- the reactant complex of the gas-phase abstraction Al(CH3CH(CH3)O)(CH3)2 + F → Al(CH3CH(CH2)O)(CH3)2 + HF, doublet: ωB97X-D3(BJ) C-H distance (bond that the reaction breaks) 1.10 Å, C-H Mayer bond order (bond that the reaction breaks) 0.96, F-H distance (bond that the reaction forms) 2.79 Å, F-H Mayer bond order (bond that the reaction forms) 0.00
- reactant complex of the gas-phase abstraction Cu(P(CH3)3)Cp + Cl → Cu(P(CH2)(CH3)2)Cp + HCl, doublet state: ωB97X-D3(BJ) C-H distance (bond that the reaction breaks) 1.10 Å, C-H Mayer bond order (bond that the reaction breaks) 0.93, Cl-H distance (bond that the reaction forms) 2.93 Å, Cl-H Mayer bond order (bond that the reaction forms) 0.02
- entrance-channel complex of the gas-phase Al(C2H5)3 + Cl → Al(C2H4)(C2H5)2 + HCl abstraction, doublet state: ωB97X-D3(BJ) C-H distance (bond that the reaction breaks) 1.10 Å, C-H Mayer bond order (bond that the reaction breaks) 0.96, Cl-H distance (bond that the reaction forms) 3.13 Å, Cl-H Mayer bond order (bond that the reaction forms) 0.00
- reactant complex of the gas-phase abstraction Pt(CH3)2(cod) + NH2 → Pt(cyclo[CH2CH2CHCHCH2CHCHCH])(CH3)2 + NH3, doublet; cod: 1,5-cyclooctadiene: ωB97X-D3(BJ) C-H distance (bond that the reaction breaks) 1.10 Å, C-H Mayer bond order (bond that the reaction breaks) 0.92, N-H distance (bond that the reaction forms) 2.56 Å, N-H Mayer bond order (bond that the reaction forms) 0.00
- transition state of the gas-phase abstraction Co(Me-amd)2 + CH3 → Co(CH3NC(CH2)NCH3)(Me-amd) + CH4, quintet path; Me-amd: N,N'-dimethylacetamidinate: ωB97X-D3(BJ) C-H distance (breaking bond) 1.31 Å, C-H Mayer bond order (breaking bond) 0.55, C-H distance (forming bond) 1.39 Å, C-H Mayer bond order (forming bond) 0.51
- entrance-channel complex of the gas-phase Si(OCH3)4 + Br → Si(OCH2)(OCH3)3 + HBr abstraction, doublet state: ωB97X-D3(BJ) C-H distance (bond that the reaction breaks) 1.10 Å, C-H Mayer bond order (bond that the reaction breaks) 0.97, Br-H distance (bond that the reaction forms) 3.15 Å, Br-H Mayer bond order (bond that the reaction forms) 0.00
- reactant complex of the gas-phase abstraction Co(tmeda)Cl2 + Cl → Co(CH3N(CH2)CH2CH2N(CH3)CH3)Cl2 + HCl, triplet; tmeda: tetramethylethylenediamine: ωB97X-D3(BJ) C-H distance (bond that the reaction breaks) 1.09 Å, C-H Mayer bond order (bond that the reaction breaks) 0.94, Cl-H distance (bond that the reaction forms) 2.52 Å, Cl-H Mayer bond order (bond that the reaction forms) 0.03
- transition state of the gas-phase abstraction Ir(acac)3 + H → Ir(CH3C(O)CHC(CH2)O)(acac)2 + H2, doublet path; acac: acetylacetonate: ωB97X-D3(BJ) C-H distance (breaking bond) 1.32 Å, C-H Mayer bond order (breaking bond) 0.51, H-H distance (forming bond) 0.96 Å, H-H Mayer bond order (forming bond) 0.48